Computed values

| Formula | Symmetry | Case | Functional | Remark | Quadrupolar coupling constant of ⁹¹Zr [MHz] | η |
|---|---|---|---|---|---|---|
| ordered Hf$_{0.5}$Zr$_{0.5}$O$_2$ | Pc, no. 7 | W-Si pair (WHf–SiHf), polar orthorhombic phase, Hf and Zr in alternate (001) planes, charge 0, spin 1, about C1 symmetry, nucleus: Zr with 7 O at 2.11 to 2.30 Å, 3.36 Å from the atom with the most spin | HSE | not checked against measurements | -41.0 | 0.83 |